Computed values

V3Si on InAlP2(110)
functional: r2SCAN with HSE06 band edges
remark: this method failed a lab check: a barrier's change between two contacts on one III–V crystal; this method failed a lab check: a barrier's change between two nitrides or other such compounds on Si or Ge
n-type Schottky barrier height: 0.87 eV
p-type Schottky barrier height: 1.36 eV

TaGe2 on diamond(110)
functional: r2SCAN with HSE06 band edges
remark: this method failed its lab check
n-type Schottky barrier height: 4.28 eV
p-type Schottky barrier height: 1.02 eV

Sc$_{5}$Pb$_{3}$ contact to GaN(0001)
functional: r2SCAN with HSE06 band edges
remark: this method failed its lab check
n-type Schottky barrier height: 0.49 eV
p-type Schottky barrier height: 2.67 eV

RhBi contact to 6H-SiC(0001)
functional: r2SCAN with HSE06 band edges
remark: this method failed its lab check
n-type Schottky barrier height: 1.04 eV
p-type Schottky barrier height: 1.87 eV